1. Nb10C7 in C2/m, #12: r²SCAN density 7.60 g/cm³, energy above competing phases 46 meV/atom, cohesive energy 7.53 eV/atom, states at Fermi level 0.34 per eV per atom
2. VAgAl in P4/nmm, #129: GGA-PBEsol formation energy -0.2 eV per atom
3. Dy5SiS5 in Cm, #8: r²SCAN (remark: 4f levels left out) calculated band gap 0.0 eV
4. tephroite (Mn2SiO4): r²SCAN magnetic moment 0.0 μB per atom
5. Hf3Co2Si3 in Cmcm, #63, compare: mixture: RPBE against the same mixture relaxed again energy in RPBE above the mixture of its competing phases 6 meV per atom
6. SrFeTeO6 in C2, #5: r²SCAN+U (remark: the magnetic order is undecided) largest atomic moment 3.40 μB, magnetisation 0.38 T, lead of parallel spins over the best other order 0.0 meV per magnetic atom
7. Li6Co5(P2O7)4 in P-1: r²SCAN+U formation energy -2.3 eV per atom
8. V3B4 in Immm, #71: r²SCAN elongation of the equilibrium shape 1.07, flatness of the equilibrium shape 1.05, mean surface energy of the equilibrium shape 3.22 J/m², formation energy of a 5 nm particle -0.653 eV per atom, sphericity of the equilibrium shape 0.91